We ran r2SCAN+D4+SOC on orthorhombic CuKS₃Th in Cmcm (remark: doubtful) and found that its hole mass (harmonic mean over directions) is 1.135 m_e.